Computed values

AlMg₂CuSe₄ (I4̄2m) was studied in r2SCAN, where its electron mass m* in the basal (ab) plane equals 0.19 mₑ and its m_e* along c equals 0.20 mₑ.